DFT results

Within r2SCAN+DMFT at 600 K, Cu2NiSiO5 (No. 12) (double counting: following, kelvin: 600) is found to have a proportion of states on the magnetic ions at the poorer edge of the DMFT band gap, defined as 0 if the gap is absent or set by a broad band of 45 %.